Calculated properties

LDA gives AlGa₄P₄Sb (R3m, #160) a formation energy of -0.36 eV/atom. MS2 gives α2-Ti₃Al (remark: doubtful: it includes the strain energy of another functional's geometry) a formation energy of -0.28 eV/atom. In the lab, it shows a formation enthalpy of -23.5 kcal/mol (298 K). r²SCAN predicts that BaSrB₂S₅ (P1, #1) has a formation energy of -1.39 eV/atom. rev-vdW-DF2 predicts that CuSc2InN (P4/mmm) has a formation energy of -0.79 eV/atom. GGA-PBEsol gives TiP2O6F2 (P-3m1) (remark: doubtful: it includes the strain energy of another functional's geometry) a formation energy of -2.66 eV/atom. SevenNet-l3i5 (machine-learned potential) gives RuIr (P3m1, #156) a formation energy of 0.01 eV/atom. HSE06 predicts that ZnCd₃S₄ (I4̄2m, #121) (remark: doubtful: it includes the strain energy of another functional's geometry) has a formation energy of -0.79 eV/atom. SCAN+rVV10 gives MgTaI4 (R-3m) (remark: doubtful: it includes the strain energy of another functional's geometry) a formation energy of -0.69 eV/atom.